Calculated properties

| compound | case | functional | remark | result |
|---|---|---|---|---|
| a-InGaZnO4 | O atom (bonded to 2 In and 2 Ga at 1.90 to 2.26 Å), quenched, defect-free, sample ID 8 | HSE06 on r2SCAN geometries | such values missed their lab check; a learned potential made the glass | ¹⁷O C_Q 2.54 MHz |
| amorphous In-Ga-Zn oxide (In:Ga:Zn = 3:1:1) | O atom (bonded to 2 In and 2 Ga; to 2 In and 1 Ga without the defect; 3.44 Å from the defect) at an O vacancy holding one H (charge -1; as H on metal; the missing O was bonded to 2 In and 1 Zn; nearest metals Ga at 1.1 Å, Zn at 1.8 Å, Zn at 2.0 Å, In at 3.3 Å and Zn at 3.4 Å) | r2SCAN | such values missed their lab check; a learned potential made the glass; it may ionize in a larger cell; metals trap two of the electrons, and in HSE06 such forms are almost never as stable as charge +1 | ¹⁷O C_Q 2.43 MHz; asymmetry parameter η of the electric field gradient tensor 0.86 |
| amorphous 5:1:3 indium-gallium-zinc oxide | O atom (bonded to 3 In; to 3 In and 1 Zn without the defect; 3.02 Å from the defect) at interstitial H (charge -1; as a hydroxyl; nearest metals Zn at 2.4 Å, Zn at 2.5 Å, In at 2.5 Å, In at 2.9 Å and In at 3.3 Å) | LAK on r2SCAN geometries | such values missed their lab check; a learned potential made the glass; it may ionize in a larger cell; metals trap two of the electrons, and in HSE06 such forms are almost never as stable as charge +1; includes a lasting rearrangement of the glass | ¹⁷O C_Q 4.22 MHz |
| amorphous 1:1:2 indium-gallium-zinc oxide | O atom (bonded to 1 In and 3 Zn; 3.07 Å from the defect) at an O vacancy (charge 0; the missing O was bonded to 1 In and 2 Ga; nearest metals Ga at 1.5 Å, Ga at 1.6 Å, In at 2.3 Å, Zn at 3.1 Å and Ga at 3.4 Å) | r2SCAN | such values missed their lab check; a learned potential made the glass | ¹⁷O C_Q -2.17 MHz; asymmetry parameter η of the electric field gradient tensor 0.40 |
| amorphous 2:2:1 indium-gallium-zinc oxide | O atom (bonded to 2 In and 1 Ga; 3.20 Å from the defect) at interstitial H (charge -1; as a hydroxyl; nearest metals In at 2.6 Å, In at 2.6 Å, In at 2.7 Å, Ga at 2.8 Å and In at 2.8 Å) | r2SCAN | such values missed their lab check; a learned potential made the glass; it may ionize in a larger cell; metals trap two of the electrons, and in HSE06 such forms are almost never as stable as charge +1 | ¹⁷O C_Q 3.59 MHz; asymmetry parameter η of the electric field gradient tensor 0.21 |
| amorphous In2O3 | O atom (bonded to 4 In; 3.02 Å from the defect) at an O vacancy (charge 0; the missing O was bonded to 3 In; nearest metals In at 1.5 Å, In at 1.8 Å, In at 3.0 Å, In at 3.6 Å and In at 3.7 Å) | LAK on r2SCAN geometries | such values missed their lab check; a learned potential made the glass | ¹⁷O C_Q -2.37 MHz |
| amorphous Ga2O3 | O atom (bonded to 2 Ga; 2.76 Å from the defect) at an O vacancy holding two H (charge 0; as two H on metals; the missing O was bonded to 4 Ga; nearest metals Ga at 1.8 Å, Ga at 2.1 Å, Ga at 2.2 Å, Ga at 2.3 Å and Ga at 3.2 Å) | LAK on r2SCAN geometries | such values missed their lab check; a learned potential made the glass | ¹⁷O C_Q -5.52 MHz |
| amorphous 3:1:2 indium-gallium-zinc oxide | O atom (bonded to 2 In and 2 Zn at 1.93 to 2.29 Å), quenched, defect-free, sample ID 3 | r2SCAN with semicore states | such values missed their lab check; a learned potential made the glass | ¹⁷O C_Q -1.83 MHz |
| amorphous In-Ga-Zn oxide (In:Ga:Zn = 1:3:2) | O atom (bonded to 2 Ga and 1 Zn; 2.21 Å from the defect) at interstitial H (charge -1; as a hydroxyl; nearest metals Ga at 2.4 Å, Zn at 2.6 Å, In at 3.0 Å, Ga at 3.1 Å and Zn at 3.3 Å) | LAK on r2SCAN geometries | such values missed their lab check; a learned potential made the glass; metals trap two of the electrons, and in HSE06 such forms are almost never as stable as charge +1; includes a lasting rearrangement of the glass | ¹⁷O C_Q 4.97 MHz |
| a-InGaO (In:Ga = 3:1) | O atom (bonded to 2 In and 1 Ga; 3.48 Å from the defect) at interstitial H (charge +1; as a hydroxyl; nearest metals Ga at 2.4 Å, In at 2.5 Å, Ga at 2.5 Å, In at 2.5 Å and In at 2.6 Å) | LAK on r2SCAN geometries | such values missed their lab check; a learned potential made the glass; the structure isn't a minimum in HSE06 | ¹⁷O C_Q 5.04 MHz |
| amorphous In-Ga-Zn oxide (In:Ga:Zn = 1:4:1) | O atom (bonded to 2 Ga and 1 Zn; 2.45 Å from the defect) at an O vacancy (charge 0; the missing O was bonded to 3 Ga; nearest metals Ga at 1.4 Å, Ga at 1.6 Å, Ga at 2.1 Å, Ga at 2.8 Å and Ga at 3.4 Å) | HSE06 on r2SCAN geometries | such values missed their lab check; a learned potential made the glass | ¹⁷O C_Q 5.22 MHz |
| amorphous In-Ga-Zn oxide (In:Ga:Zn = 2:1:1) | O atom (bonded to 1 In, 1 Ga and 1 Zn; 3.48 Å from the defect) at interstitial H (charge +1; as a hydroxyl; nearest metals Zn at 2.5 Å, In at 2.7 Å, In at 2.8 Å, In at 3.2 Å and In at 3.2 Å) | LAK on r2SCAN geometries | such values missed their lab check; a learned potential made the glass | ¹⁷O C_Q 5.19 MHz |
| amorphous 1:3:6 indium-gallium-zinc oxide | O atom (bonded to 1 In, 1 Ga and 2 Zn at 1.86 to 2.19 Å), quenched, defect-free, sample ID 4 | HSE06 on r2SCAN geometries | such values missed their lab check; a learned potential made the glass | ¹⁷O C_Q 3.73 MHz |
| amorphous In-Ga-Zn oxide (In:Ga:Zn = 1:1:4) | O atom (bonded to 2 In and 2 Zn; 2.83 Å from the defect) at an O vacancy holding one H (charge +1; as H on metal; the missing O was bonded to 1 In and 3 Zn; nearest metals Zn at 1.9 Å, Zn at 1.9 Å, Zn at 1.9 Å, In at 2.4 Å and Zn at 3.4 Å) | HSE06 on r2SCAN geometries | such values missed their lab check; a learned potential made the glass | ¹⁷O C_Q -3.65 MHz |
| a-InGaO (In:Ga = 2:1) | O atom (bonded to 3 In and 1 Ga; 2.44 Å from the defect) at an O vacancy (charge 0; the missing O was bonded to 3 In and 1 Ga; nearest metals In at 1.7 Å, In at 2.0 Å, Ga at 2.2 Å, In at 2.7 Å and Ga at 3.3 Å) | LAK on r2SCAN geometries | such values missed their lab check; a learned potential made the glass; includes a lasting rearrangement of the glass | ¹⁷O C_Q -2.98 MHz |